Simulation summary

the reaction Ir(EtCp)(chd)* + O* → Ir(EtCp)* + cyclo[CH(O)CHCH2CH2CHCH]* on Ir(111) precovered with 7.4 O per nm², 1.61 nm² cell, chd: 1,3-cyclohexadiene / r2SCAN+rVV10//rev-vdW-DF2 (remark: the same calculation in rev-vdW-DF2 missed its lab check on clean surfaces' barriers; includes a transfer of charge that depends on the cell, and is probably overstated; an adsorbed state may be short-lived; DFT didn't follow the whole path) / activation barrier with respect to the separately adsorbed reactants: 1.24 eV
chlorine-assisted activation H2* + Cl* → HCl* + H* on Mo(321) precovered with 7.2 Cl per nm², A = 1.11 nm² / rev-vdW-DF2 (remark: this method missed its lab check on clean surfaces' barriers; the barrier may be too high, as the path starts above the reactants' lowest state) / activation barrier with respect to the separately adsorbed reactants: 1.64 eV / activation energy of the reverse reaction from the separately adsorbed products: 0.56 eV
surface step RuCl2(CO)3* + B* → RuCl(CO)3* + BCl* on an Ru(0001) slab carrying 23.9 preadsorbed B atoms per nm², A = 1.59 nm² / r2SCAN+rVV10//rev-vdW-DF2 (remark: the same calculation in rev-vdW-DF2 missed its lab check on clean surfaces' barriers; an adsorbed state may be short-lived; the barrier may be too high, as the path starts above the reactants' lowest state; the surface itself rearranges; the layer rearranges into a higher form than its reference, and a lower one may exist; the search may have missed a lower arrangement of the layer) / activation barrier with respect to the separately adsorbed reactants: 2.13 eV
the reaction CH2CH* + O* → CH2C* + OH* on Rh(100) / rev-vdW-DF2 (remark: this method missed its lab check) / activation barrier with respect to the separately adsorbed reactants: 0.95 eV
surface step MoCl4* + H* → MoCl3* + HCl* on the Si-terminated (112) surface of tetragonal MoSi2 with 7.3 pre-adsorbed H per nm², A = 1.24 nm² / RPBE//rev-vdW-DF2 (remark: the barrier may be too high, as the path starts above the reactants' lowest state; the surface itself rearranges; the layer rearranges into a higher form than its reference, and a lower one may exist; the barrier may be too low, as DFT didn't follow the whole path; only an estimate, as no saddle converged) / activation barrier with respect to the separately adsorbed reactants: 1.66 eV / TS energy shift, covered minus clean surface, gas-referenced: 1.42 eV
the reaction Hf(N(CH3)2)2CpN* + H* → Hf(N(CH3)2)CpN* + HN(CH3)2* on Hf/N-terminated HfN(100) / r2SCAN+rVV10//rev-vdW-DF2 (remark: the same calculation in rev-vdW-DF2 missed its lab check; a much lower path may exist) / activation barrier with respect to the separately adsorbed reactants: 2.23 eV
RuCl2(CO)3* + H* → RuCl(CO)3* + HCl* on RuAl(100) (Al termination, precovered with 13.0 H per nm²), A = 1.07 nm² / RPBE//rev-vdW-DF2 (remark: the layer rearranges into a higher form than its reference, and a lower one may exist; it may split as it lands; only an estimate, as no saddle converged) / activation barrier with respect to the separately adsorbed reactants: 2.32 eV